{"formula": "intermetallic Ca2YAu", "sg": "P4mm", "xc": "DFT (r2SCAN)", "nearest-neighbour Y–Au distance [Å]": 2.99, "nearest-neighbour Ca–Au distance [Å]": 3.23, "nearest-neighbour spacing d(Ca–Ca) [Å]": 3.67}
{"formula": "La4Y3ScS8 (lanthanum yttrium scandium sulfide)", "sg": "R-3m", "xc": "DFT (r2SCAN)", "nearest-neighbour Sc–S distance [Å]": 2.69, "nearest-neighbour Y–S distance [Å]": 2.75, "nearest-neighbour La–S distance [Å]": 2.92}
{"formula": "MgV2Te2O10", "sg": "P-1", "xc": "DFT (r2SCAN)", "nearest-neighbour V–O distance [Å]": 1.64, "nearest-neighbour Te–O distance [Å]": 1.90, "nearest-neighbour Mg–O distance [Å]": 2.06}
{"formula": "intermetallic Y3Pt2Ag", "sg": "Cmmm", "xc": "DFT (r2SCAN)", "nearest-neighbour Y–Pt distance [Å]": 2.99, "nearest-neighbour Y–Ag distance [Å]": 3.06}
{"formula": "C15H15NO", "sg": "P21", "xc": "r²SCAN+rVV10", "nearest-neighbour H–O distance [Å]": 1.00, "nearest-neighbour H–N distance [Å]": 1.02, "nearest-neighbour C–H distance [Å]": 1.08, "nearest-neighbour spacing d(C–C) [Å]": 1.39, "nearest-neighbour C–O distance [Å]": 1.41}
{"formula": "intermetallic Sr3Sn4", "sg": "Cmcm", "xc": "DFT (r2SCAN)", "nearest-neighbour spacing d(Sn–Sn) [Å]": 2.92, "nearest-neighbour Sr–Sn distance [Å]": 3.38}
{"formula": "KTl2SeF", "sg": "P21/m", "xc": "r²SCAN+rVV10", "nearest-neighbour Tl–F distance [Å]": 2.53, "nearest-neighbour K–F distance [Å]": 2.58, "nearest-neighbour Tl–Se distance [Å]": 2.98}
{"formula": "PaNF", "sg": "R-3m", "xc": "DFT (r2SCAN)", "nearest-neighbour Pa–N distance [Å]": 2.26, "nearest-neighbour Pa–F distance [Å]": 2.58}
{"formula": "CsGaCrF6 (cesium gallium chromium fluoride)", "sg": "Imma", "xc": "r²SCAN+U", "nearest-neighbour Ga–F distance [Å]": 1.87, "nearest-neighbour Cr–F distance [Å]": 1.97, "nearest-neighbour Cs–F distance [Å]": 3.11}
{"formula": "Li6SnI8", "sg": "Fm-3m", "xc": "r²SCAN+rVV10", "nearest-neighbour Li–I distance [Å]": 3.02, "nearest-neighbour Sn–I distance [Å]": 3.13}
{"formula": "NaTiNbSe4 (sodium titanium niobium selenide)", "sg": "Cm", "xc": "DFT (r2SCAN)", "nearest-neighbour Ti–Se distance [Å]": 2.56, "nearest-neighbour Nb–Se distance [Å]": 2.58, "nearest-neighbour Na–Se distance [Å]": 2.94}
{"formula": "CaCo2Si2N", "sg": "I4/mmm", "xc": "DFT (r2SCAN)", "nearest-neighbour Si–N distance [Å]": 1.73, "nearest-neighbour Co–Si distance [Å]": 2.22, "nearest-neighbour Ca–N distance [Å]": 2.62}
{"formula": "intermetallic Ca2PtGa12", "sg": "P4/mmm", "xc": "DFT (r2SCAN)", "nearest-neighbour spacing d(Ga–Ga) [Å]": 2.44, "nearest-neighbour Pt–Ga distance [Å]": 2.57, "nearest-neighbour Ca–Ga distance [Å]": 3.19}
{"formula": "Sc3MnIn3Ge2", "sg": "P-62m", "xc": "DFT (r2SCAN)", "nearest-neighbour Mn–In distance [Å]": 2.71, "nearest-neighbour In–Ge distance [Å]": 2.74, "nearest-neighbour Sc–Mn distance [Å]": 2.94}
{"formula": "Ba3Rh2HfO9 (barium rhodium hafnium oxide)", "sg": "P-3m1", "xc": "DFT (r2SCAN)", "nearest-neighbour Rh–O distance [Å]": 2.00, "nearest-neighbour Hf–O distance [Å]": 2.07, "nearest-neighbour Ba–O distance [Å]": 2.81}
{"formula": "A-type Sm2O3", "xc": "DFT (r2SCAN)", "nearest-neighbour Sm–O distance [Å]": 2.27}